Simulation summary

Calculations on monoclinic ferric arsenate(010) (film thickness 12.2 Å) with HISS (remark: not the ground state) yield a calculated band gap of 4.56 eV.
Calculations on a sheet of IrSF (P3m1) (2 layers) with SevenNet-l3i5+D3(BJ) (machine-learned potential) yield a cleavage energy E_cl of 0.49 J/m2.
With HISS+SOC, we obtain for a Sb_Bi^{×} center in Ca4Bi2Sb (I-42d) (calculated in a cell of 28 atoms) a density of states within about 0.4 eV of the Fermi energy of 0.431 states/eV per atom.
Calculations on an isolated sheet of HfTiSnS6 (Cm) (2L) with HISS (remark: doubtful) yield an electron affinity χ of 5.58 eV.
With DFT (PBEsol), we obtain for Sc2Co2GeSi (P4mm) a mean atomic volume of 15.1 Å³ per atom.
Calculations on Mg substituting for Ag in Ca3Pd2Ag (P4/mmm) (1 in 4) with DFT (r2SCAN) yield a cell parameter a of 3.577 Å, a c of 10.81 Å, an average bond length at the dopant site (14 nearest neighbors) of 3.397 Å and a relative change in volume per atom of 1.573 %.
Calculations on a Vac_Hf^{×} center in HfVCo4 (F-43m) (calculated in a cell of 24 atoms) with DFT (PBEsol) yield a density of states within about 0.4 eV of the Fermi energy of 1.515 states/eV per atom and a largest single-site spin moment (m_max) of 0.000 μB.
Calculations on Lu5Ir2(001) (C2/c) (film thickness 7.0 Å) with DFT (PBEsol) yield a work function of 3.36 eV.
Calculations on an isolated sheet of MnPdTe2 (R3m) (1-layer-thick film) with rVV10 yield a density of states within about 0.2 eV of the Fermi energy of 0.554 states/eV per atom, a spin polarisation near the Fermi level of 49.33 % and a largest single-site spin moment (m_max) of 3.686 μB.
Calculations on a neutral O vacancy (site 2 of 2) in Mg2ScSbO6 (R3) (40-atom cell) with DFT (r2SCAN) yield a mean outward displacement of first-shell atoms from the defect site of 0.057 Å and a displacement d_max of the most displaced host atom of 0.237 Å.
Calculations on Ca2AlF8(100) (C2/m) (film thickness 8.8 Å) with DFT (r2SCAN) yield a specific surface energy of 0.67 J/m2.
Calculations on MgY2Te4 (C2/m) with PET-OMat-S (machine-learned potential) yield a frequency of the lowest Γ-point optical mode (negative values denote imaginary frequencies) of 55.65 cm⁻¹.